formula  symmetry  system  method  E_f [eV/atom]  observed
Y3TlO6  R-3, no. 148  -  HSE06  -2.91  -
ZnCaSi2O6 clinopyroxene  -  -  HSEsol  -2.83  -
Ca7SiN6  Pbcn, no. 60  -  r2SCAN  -1.16  -
CuGdSb2  P4/nmm, no. 129  -  r²SCAN+rVV10  -0.72  -
MgCN3H3  P63/m  -  HSE06  -0.48  -
AlGaZnO4  Imma, no. 74  -  HSE06  -2.32  -
Ga2Ag2ZrHf  P-6m2, no. 187  -  r2SCAN  -0.32  -
WTeSe  C2/m, no. 12  -  r²SCAN+D4  -0.35  -
La2NBr2  R-3m, no. 166  -  r²SCAN+rVV10  -1.93  -
zinc sulfate  F-43m, no. 216  -  HSE06  -1.47  ZnSO4 (orthorhombic, Pnma): formation enthalpy = -982.8 kJ/mol (298 K)
La2FeGaO6  P21/c  -  r²SCAN+U  -2.95  -
VIn2O5  Pna2_1, no. 33  -  r²SCAN+U  -2.14  -
Sn5SrBa4O15  P4/mmm, no. 123  -  r2SCAN  -2.46  -
Zn3LaGe  Cmcm, no. 63  -  PBEsol  -0.49  -
NiMnP2  Pmc2_1, no. 26  -  r²SCAN+rVV10  -0.52  -
AuNaTe  F-43m, no. 216  no spin  r²SCAN+rVV10  -0.53  -
Ti3Se4  P63/m  -  r2SCAN  -1.37  -
Sn3Au8Sr3  Pnnm, no. 58  -  r2SCAN  -0.60  -
Zn16Hg8Mg8SeS31  Cm, no. 8  -  r²SCANh  -0.97  -
barium zirconate  I4/mcm, no. 140  -  r2SCAN  -3.60  BaZrO3 (Pm-3m): formation enthalpy = -1779.5 kJ/mol (298 K)
Ge2Te3  C2/m, no. 12  -  r²SCAN+rVV10  0.00  -
K2CuSb  Cmcm  -  r2SCAN  -0.41  -
Ni7Mg24CuO32  P4/mmm, no. 123  -  r²SCAN+U  -2.59  -
antifluorite magnesium plumbide  -  -  r2SCAN  -0.17  formation enthalpy = -50.1 kJ/mol, or -0.173 eV/atom (CaF2 type (C1), 298 K)
ZnMg2Se2S  Cmc2_1, no. 36  -  r²SCAN+rVV10  -1.29  -
monoclinic BiSrO3  -  -  HSE06  -1.79  -
Al3Cu2  P-3m1, no. 164  -  r2SCAN  -0.19  -
thenardite (Na2SO4)  Fddd  no spin  r²SCAN+U  -2.05  Na2SO4 (Fddd): formation enthalpy = -1384.5 kJ/mol (298 K)
InPm2Te  Fm-3m, no. 225  -  r2SCAN  -0.80  -
bismuth sulfide  Pnma, no. 62  -  HSE06+D3  -0.43  formation enthalpy = -34.2 kcal/mol (298 K)
GaSc15Zn8O32  R-3m, no. 166  no spin  HSE06  -3.00  -
Al2Ni6Y3  Im-3m, no. 229  -  r2SCAN  -0.53  -